At the HISS level, an N dangling bond (backed by three Si) near the interface of Si3N4 on Si(111) (5.2 Å into the amorphous Si3N4 from interface 1, total charge 0, reaction: N-H + H′2 → N-H′ + HH′) (remark: one path at one site in one model; not checked against measurements) shows an IS energy vs. isolated neutral passivated site + H2(g) of 0.60 eV and a product-state energy referenced to the isolated neutral passivated defect and gaseous H2 of 0.60 eV.